Computed values

Crystal, System, Method, Remark, "min. d(Sn–Ti), adsorbate Sn to surface Ti [Å]", "min. d(C–Ti), adsorbate C to surface Ti [Å]", "min. d(N–Ti), adsorbate N to surface Ti [Å]", "min. d(H–Ti), adsorbate H to surface Ti [Å]"
tetrakis(dimethylamino)tin(IV) adsorbed on clean titanium(0001), "coverage 0.84 per nm², reacted: split into SnC2H6N (on Ti), C2H5N (on Ti), 3 × H (on Ti), C2H6N (on Ti) and C2H4N (on Ti), 3 Sn-N and 3 C-H bonds opened", r²SCAN+rVV10, may include a change of the slab's magnetic state; the slab's magnetism is unchecked; the slab's magnetism is probably much exaggerated, 2.49, 2.13, 2.05, 1.84